Computed values

## Sc-Rh-In compound Sc4RhIn3 (P4/mmm)
DFT (r2SCAN) results
remark: the magnetic order is undecided
net magnetic moment μ: 0.00 μB per atom

## Sc4CS2 (R-3m)
DFT (r2SCAN) results
net magnetic moment μ: 0.20 μB per atom

## Cu2ZnSiTe2Se2 (C2), neutral Zn vacancy, Zn-rich
r²SCAN+rVV10 results
formation energy E_f: 1.17 eV

## Ba-Mg-Ga compound BaMg3Ga2 (C2/m), neon interstitial defect
DFT (r2SCAN) results
binding energy E_b of one inserted Ne atom: -0.99 eV
effective volume of one added neon atom: 13.3 Å3
total magnetic moment of the cell with one extra Ne atom relative to the pristine cell: 0.00 μ_B

## LaLuO2 (lanthanum lutetium oxide) (R-3m), (10-17) face
DFT (r2SCAN) results
surface energy γ: 1.13 J m-2

## TiV2O4 (titanium vanadium oxide) (Cmmm)
r²SCAN+rVV10 results
mass per unit volume: 4.82 g/cm^3
decomposition energy ΔE_d (compound minus competing phases): 62 meV atom⁻¹
cohesive energy: 6.51 eV atom⁻¹

## Mg2VRh5B2 (P4/mbm)
r²SCAN+rVV10 results
shear modulus μ: 101 GPa
Young's modulus of elasticity: 262 GPa

## Zr5Al3N (zirconium aluminum nitride) (P6_3/mcm), (21-30) face
DFT (r2SCAN) results
surface energy γ: 1.92 J m-2

## half-Heusler MgCuBi, (110) face
DFT (r2SCAN) results
surface energy γ: 0.69 J m-2

## VSCl (Pmmn)
r²SCAN+D4 results
energy per unit area required to peel a layer from the bulk: 12.9 meV Å⁻²

## Sc5Zr4N10 (C2/m)
DFT (r2SCAN) results
γ (most stable face and termination, N-rich limit): 1.31 J m-2
work function Φ for the most stable facet and termination at the N-rich limit: 2.84 eV

## BiSc6Se5 (bismuth scandium selenide) (C2/m)
DFT (r2SCAN) results
surface energy of the most stable facet and termination: 0.42 J m-2
WF of the most easily formed facet in its most stable termination: 3.39 eV